DFT results

- C₉H₂₁Cl₂N₃OPt (#2): r²SCAN+rVV10 electron mass (along b) 1.6 m_e, electron mass (normal to the bc plane) 22 m_e
- CaCuO₂ (#63): r2SCAN mean spins with what they induce (Cu) 0.64 μB
- Sr6Au(CN2)2N3 (P21212): r2SCAN electron mass (along c) 0.31 m_e, electron mass (along a) 1.2 m_e, electron mass (along b) 9.1 m_e
- Ca6RhPd5 (Cmmm): r2SCAN width of hyperbolic range 0.00 eV, mean interband ε2 from 800 to 2500 nm 38
- HoIrGe (#62): r2SCAN interband ε2 (0.5 eV) 27, interband ε2 (0.75 eV) 22, interband ε2 (1 eV) 23, interband ε2 (1.25 eV) 22, interband ε2 (1.5 eV) 20, interband ε2 (2 eV) 13
- Cs₂Sr(N₃)₄ (#63): r²SCAN+SOC valence spin splitting 0.00 meV, valence spin splitting coefficient α 0.00 eV Å, conduction spin splitting 0.00 meV, conduction spin splitting coefficient α 0.00 eV Å
- YCrO₄F (#12): r2SCAN electrons per atom (filled shells, Y 4d) 1.0, band centre from the valence band top (filled shells, Y 4d) -3.01 eV, electrons per atom (filled shells, Cr 3d) 3.9, band centre from the valence band top (filled shells, Cr 3d) -3.79 eV, electrons per atom (filled shells, O 2p) 4.7, band centre from the valence band top (filled shells, O 2p) -2.18 eV
- potassium chromium trifluoride (KCrF₃) (#123): r²SCAN+U mean Bader charge (K) 0.90 e, mean Bader charge (Cr) 1.60 e, mean Bader charge (F) -0.83 e